Calculated properties

crystal, symmetry, case, expt., theory, remark, result
CuAl, R-3m, "(11-20) surface, 6.9 Å film", "bulk CuAl (body-centered orthorhombic): band gap = 0 eV (metallic, no gap)", DFT (r2SCAN), -, calculated Eg 0.00 eV
TaNbAsP, Pc, "(010) surface, 4.8 Å film", -, DFT (r2SCAN), -, work function 4.64 eV
Ga3AlS6, Cm, "neutral S vacancy (site 3 of 6), 30-atom cell", -, DFT-PBE, -, calculated widest DOS gap near the Fermi level EF 0.904 eV; calculated occupied-unoccupied gap 0.904 eV
NbMo3S8, P-6m2, "neutral S vacancy (site 4 of 4), 36-atom cell", -, PBE+D3(BJ), -, average DOS within approximately ±0.4 eV of the Fermi level 0.212 states/eV per atom
SnMgTiTe4, R3m, "2D form, 1 layer", -, rVV10, -, cleavage energy Ecl 0.47 J/m²
KLiSnN2, P-4m2, "In incorporated on the Sn sublattice, 16.7% In", -, DFT-PBEsol, -, maximum site-projected spin moment 0.113 μ_B
Ta3Nb2C5, R-3m, "Ti incorporated on the Nb sublattice, 1 in 8", -, DFT (r2SCAN), -, average DOS within approximately ±0.4 eV of the Fermi level 0.317 states/eV per atom
Ti2HfCN2, P-3m1, "neutral C vacancy, 24-atom cell", -, optB88-vdW, -, average DOS within approximately ±0.4 eV of the Fermi level 0.353 states/eV per atom
fergusonite YNbO4, C2/c, "(110) surface, 4.8 Å film", -, DFT-PBE, -, EA 2.37 eV
CrBO3 (chromium orthoborate), R-3c, "P incorporated on the O sublattice, 1 in 24", -, hybrid DFT (HSE06), -, calculated widest DOS gap near the Fermi level EF 2.499 eV; calculated occupied-unoccupied gap 2.499 eV; total magnetization of the cell 23 μ_B; maximum site-projected spin moment 2.948 μ_B
Cu3Sn, P63/mmc, -, -, DFT (LDA), -, average DOS within approximately ±0.2 eV of the Fermi level 0.248 states/eV per atom
CdSnSb2, R3m, -, -, DFT-PBE, -, volume 36.3 Å^3/atom
SiGe3, P-4m2, "As incorporated on the Si sublattice, 1 in 8", -, DFT-PBE, doubtful: it includes the strain energy of another functional's geometry, ΔE_sub 0.45 eV
In2Ga2Sb3P, Fmm2, -, -, DFT-PBE, -, calculated Eg 0.00 eV
α-LiSiNO(1 0 0), -, 7.8 Å film, -, HSE06@PBE, -, IP 7.01 eV
FePt (iron platinum), -, "thin (110)-oriented layer, about 8 Å thick, with Co for the outermost Fe", -, DFT-PBEsol, -, ⟨dNN⟩ 2.540 angstrom; vertical height h between the lowest and highest atoms 5.602 angstrom; separation between a replacement atom and the closest atom in the rest of the thin film 2.520 angstrom